{"compound": "splitting of adsorbed H₂ into 2 adsorbed hydrogen atoms on the molybdenum (321) surface carrying 3.6 N(CH₃)₂ species per square nanometer", "system": "simulation cell of 1.11 nm² in the surface plane", "method": "rev-vdW-DF2", "remark": "this method missed its lab check on clean surfaces' barriers; an adsorbed state may be short-lived; it may split as it lands", "Ea from the adsorbed reactant [eV]": 0.03}
{"compound": "cyclo[CH₂CH₂CHCHCH]* → CpH* + H* on Ir(100)", "method": "r²SCAN+rVV10//rev-vdW-DF2", "remark": "the same calculation in rev-vdW-DF2 missed its lab check", "Ea from the adsorbed reactant [eV]": 0.10}
{"compound": "CH₃OH* → CH₂OH* + H* step on ruthenium(101̄5) carrying 2.4 preadsorbed N,N'-dimethylacetamidinate (Me-amd) ligands per nm²", "system": "1.69 nm² cell, Me-amd: N,N'-dimethylacetamidinate", "method": "optB88-vdW//rev-vdW-DF2", "remark": "the same calculation in rev-vdW-DF2 missed its lab check on clean surfaces' barriers", "Ea from the adsorbed reactant [eV]": 0.75, "reverse barrier height, Eb,rev, from products at infinite separation on the surface [eV]": 0.84}
{"compound": "AlH(CH₃)₂Cl(ads) → Al(CH₃)₂Cl(ads) + H(ads) on Al-terminated NiAl(100)", "method": "RPBE//rev-vdW-DF2", "remark": "a bond is so stretched that an adsorbate may be little more than its pieces", "Ea from the adsorbed reactant [eV]": 0.67}